{"compound": "low-density a-InGaZnO4 (ρ = 4.75 g/cm³)", "system": "O atom (bonded to 4 Zn; 3.64 Å from the defect) at an O vacancy (charge 0; the missing O was bonded to 1 In and 2 Ga; nearest metals Ga at 1.5 Å, In at 1.9 Å, Ga at 2.7 Å, Zn at 3.2 Å and Zn at 3.3 Å)", "method": "r2SCAN", "remark": "such values missed their lab check; a learned potential made the glass", "¹⁷O C_Q [MHz]": 3.16, "asymmetry parameter of the nuclear quadrupole interaction": 0.43}